Simulation summary

Ir(111), with a quarter layer of O in fcc hollows (2×2), reaction Pt(MeCp)Me3 → C9H15Pt* + H* (dissociative adsorption), lateral cell area of 1.02 nm²
functional: r²SCAN+rVV10
Bader partial charge of the reacting iridium atom at the transition state: 0.01 e
Bader partial charge of the reacting carbon atom at the transition state: -0.09 e
Bader partial charge of the reacting hydrogen atom at the transition state: 0.03 e